1. monoclinic LaNiGa(010) slab (space group P21/c, No. 14), Ni-terminated, with LaGa beneath: r²SCAN tensile surface stress averaged over directions 0.3 N/m
2. YF3, Zn migration by the interstitial mechanism, orthorhombic, charge +2: r²SCAN (remark: this method missed its lab check) migration barrier (along [0 1 0]) 1.44 eV
3. Sr2Pd2Al (space group Fdd2), (111) surface, ending in Sr over Al and, on the other side, ending in SrPd over Sr: r²SCAN mean surface energy 0.78 J/m², mean tensile surface stress averaged over directions 1.0 N/m
4. trigonal Bi2Mg4O9 (space group P-3c1, No. 165), Bi-on-Mg antisite defect (Bi_Mg), site 4d at 1/3 2/3 0.02, in equilibrium with the phases into which the crystal would decompose: r²SCAN with HSE06 band edges (remark: further charges may be stable) formation energy with Fermi level at valence band top (charge +3) -4.22 eV, formation energy with Fermi level at valence band top (charge +2) -2.63 eV, formation energy with Fermi level at valence band top (charge +1) -0.81 eV, formation energy with Fermi level at valence band top (charge 0) 2.00 eV
5. rhombohedral In3TeSe3 (space group R-3, No. 148): r²SCAN+rVV10 nearest neighbours (In–Se) 2.64 Å, nearest neighbours (In–Te) 3.08 Å
6. triclinic BiMnO(AsO4) (space group P-1, No. 2), (010) slab, terminated by a half-occupied layer of O, with a half-occupied layer of Bi, a half-occupied layer of Bi, a half-occupied layer of O and O beneath: r²SCAN+U surface energy 0.63 J/m2
7. orthorhombic BaNiPdO4(110) slab (space group Imma, No. 74), terminated by a half-occupied layer of Ba, with 2 O beneath: r²SCAN+U empty surface states below conduction bottom 0.76 eV, tensile surface stress averaged over directions 1.6 N/m
8. hexagonal ErNi4B(10-11) slab (space group P6/mmm, No. 191), Ni-terminated, with Ni and 2 Ni beneath: r²SCAN work function 4.59 eV